## Cs2MnBrCl4 (P4/mmm)
r²SCAN+U results
crystal density: 3.15 g cm⁻³
energy relative to competing phases: 42 meV per atom

## hexagonal SrNiO3 (P6_3/mmc)
DFT (r2SCAN) results
crystal density: 5.44 g cm⁻³
energy relative to competing phases: 17 meV per atom
cohesion energy: 4.93 eV/atom

## P2NCl7 (C2/m)
r²SCAN+D4 results
crystal density: 1.97 g cm⁻³

## LiSrAgTe2 (Pnma)
r²SCAN+rVV10 results
crystal density: 5.50 g cm⁻³
energy relative to competing phases: 45 meV per atom
cohesion energy: 3.50 eV/atom

## Li2Ta2CN2 (R-3m)
DFT (r2SCAN) results
crystal density: 10.08 g cm⁻³
energy relative to competing phases: 45 meV per atom
cohesion energy: 6.14 eV/atom
density of states at the Fermi level: 0.16 per eV per atom

## Na5La3O7 (I-4m2)
r²SCAN+rVV10 results
crystal density: 4.44 g cm⁻³
cohesion energy: 5.16 eV/atom

## Dy2SiTe (R-3m)
DFT (PBE) results
crystal density: 7.32 g cm⁻³
energy relative to competing phases: -32 meV per atom
density of states at the Fermi level: 0.17 per eV per atom

## Tl2Au2ThTe4 (I-42d)
r²SCAN+rVV10 results
crystal density: 9.72 g cm⁻³
cohesion energy: 3.74 eV/atom